First-principles data

* otherwise clean Si0.5Ge0.5(001)(2×1) of an unrelaxed epilayer lattice-locked to silicon, −2.0% biaxial strain, reaction BH* → B* + H* (decomposition of an adsorbed fragment; the group's H moves to a surface Si atom that is two bonds from its site) bridging the two atoms of one dimer (Si and Si), 2.36 nm² cell: transition-state theory on r2SCAN+rVV10 (remark: this method missed its lab check on barriers; one random arrangement of the alloy) log10 of the rate constant of crossing the barrier in s⁻¹ (400 °C) 1.2, log10 of the rate constant of crossing the barrier in s⁻¹ (600 °C) 3.9, log10 of the rate constant of crossing the barrier in s⁻¹ (800 °C) 5.6, log10 of the rate constant of crossing the barrier in s⁻¹ (1000 °C) 6.8
* clean Si(001) 2×1, reaction C2H2(g) → C2H2* (addition to dangling bonds; one C atom bonds to each site) at the two atoms of one dimer (bare Si and bare Si), 2.36 nm² cell: transition-state theory on r2SCAN+rVV10 (remark: this method missed its lab check on barriers; a barrierless path may exist) log10 of the rate constant of crossing the barrier in s⁻¹ (from the adsorbed state, 400 °C) 11.9, log10 of the rate constant of crossing the barrier in s⁻¹ (from the adsorbed state, 600 °C) 12.0, log10 of the rate constant of crossing the barrier in s⁻¹ (from the adsorbed state, 800 °C) 12.0, log10 of the rate constant of crossing the barrier in s⁻¹ (from the adsorbed state, 1000 °C) 12.1
* otherwise clean silicon (001)-2×1 surface with one carbon atom just beneath the site, reaction BH2* → BH* + H* (decomposition of an adsorbed fragment; the group's H moves to a surface Si atom that is three or more bonds from its site, and its B atom bonds to a surface Si atom that is two bonds from its site) at the two atoms of one dimer (Si-BH2 and Si-H), 2.36 nm² cell: transition-state theory on rev-vdW-DF2//r2SCAN+rVV10 (remark: r2SCAN+rVV10 missed its lab check on barriers; the surface rearranged as it relaxed) log10 of the rate constant of crossing the barrier in s⁻¹ (400 °C) 6.6, log10 of the rate constant of crossing the barrier in s⁻¹ (600 °C) 8.0, log10 of the rate constant of crossing the barrier in s⁻¹ (800 °C) 8.9, log10 of the rate constant of crossing the barrier in s⁻¹ (1000 °C) 9.5
* amorphous SiO2 with 4.1 OH/nm², reaction O-H* + O-MoOCl3* → (O)2MoOCl2* + HCl (later ligand exchange; following O-H* + MoOCl4 → O-MoOCl3* + HCl; the grafted Mo is bonded to one O and one OH of the surface), 1.45 nm² cell: transition-state theory on ωB97M-V//r2SCAN+rVV10 (remark: r2SCAN+rVV10 missed its lab check on barriers; one patch of a glass that a learned potential made) log10 of the rate constant of crossing the barrier in s⁻¹ (100 °C) -2.8, log10 of the rate constant of crossing the barrier in s⁻¹ (200 °C) 0.4, log10 of the rate constant of crossing the barrier in s⁻¹ (300 °C) 2.5, log10 of the rate constant of crossing the barrier in s⁻¹ (400 °C) 4.0